tetragonal Fe-Pt-Ni compound Fe5Pt3Ni2 [P4/mmm], at 5 GPa; DFT (PBE); density of states within about 0.2 eV of the Fermi level 0.666 states/eV per atom; spin polarisation near the Fermi level -41.57 %; largest spin moment on one atom 2.724 μB
CdGeCl6, two-dimensional (2D) nanosheet; PBE+D3; ionization energy 7.73 eV
cubic K-Tl-In compound K2TlIn [F-43m]; PET-MAD-S 1.6 (machine-learned potential); volume 32.3 Å³/atom
orthorhombic iridium germanide IrGe [Pnma], -1% biaxial strain in the (001) plane; optB88-vdW; theoretical band gap 0.00 eV; vs experiment: unstrained IrGe (B13, MnP type, Pnma): band gap 0 eV (a metal, no gap)
monoclinic sodium indium sulfide Na5InS4 [P21/m], +0.75% biaxial strain in the (010) plane; DFT (PBEsol); lattice constant a 6.751 Å; lattice constant b 8.699 Å; lattice constant c 7.865 Å; density 2.575 g/cm³; mean distance to the nearest neighbour 2.621 Å; shortest distance from In to its first shell of neighbours 2.471 Å
monoclinic hafnium zirconium titanium nitride Hf2Zr3TiN6 [Cm], +1.5% biaxial strain in the (001) plane; DFT (PBEsol); volume 11.5 Å³/atom
GaGe [I-4m2]; PBE+SOC; formation energy 0.14 eV/atom
hexagonal tungsten rhenium telluride WReTe4 [P-6m2]; rev-vdW-DF2; volume 25.7 Å³/atom